SnGeS4 in I-4, #82 | HSE06 hybrid DFT | calculated E_gap: 3.33 eV
SrMgAg2In2 in P-3m1, #164, +3% shear strain between [1-100] and [0001] | HSE06 hybrid DFT | calculated E_gap: 0.00 eV
RhPTe in P2_13, #198 | DSH | calculated E_gap: 1.00 eV
Ca4OS3 in Pmn21, +3.6% shear strain between [100] and [010] | PBE0 | calculated E_gap: 4.58 eV
Rh2Pd3 in I4/mmm, #139 | r²SCAN+rVV10 | calculated E_gap: 0.00 eV
InGa2AlP4 in P-42m | r2SCAN meta-GGA | calculated E_gap: 1.78 eV
In2Al2PAs3 in Pmm2, #25 | MS1 | calculated E_gap: 1.28 eV
In4S4TeSe in Imm2, #44 | HSE06 hybrid DFT | calculated E_gap: 2.42 eV
Y4ZnGa3 in P4/mmm, #123 | rev-vdW-DF2 | calculated E_gap: 0.00 eV
Ca2LaTaO6 in R-3, #148, on the lattice of Sr2LaTaO6 | DFT (PBEsol) | calculated E_gap: 3.61 eV
Au2ZnSnS3Te in Cm, #8 | r²SCAN+SOC | calculated E_gap: 0.00 eV
TiRu3C2N2 in I4/mmm | r²SCAN-L | calculated E_gap: 0.00 eV